Simulation summary

Formula & Symmetry & Case & Method & Remark & Vertical photoionization energy (hole release from charge +2) [eV] \\
\hline
monoclinic ZrO$_2$ & #14 & La substitutional on Zr, total magnetization (μB): 3 for q = +2, 2 for q = +1 & DD-r2SCAN & the same atoms are lower as another defect; the host also self-traps holes; such values missed their lab check & 2.09 \\